DFT results

Calculations on the niobium ruthenium nitride Nb3RuN4 (P3m1) (+1.5% biaxial strain in the (0001) plane) with DFT (PBEsol) yield a volume of 10.6 Å^3/atom.

Calculations on Zn4Sn2SiGeO12 (R3) with SevenNet-0 (machine-learned potential) yield a volume of 10.5 Å^3/atom.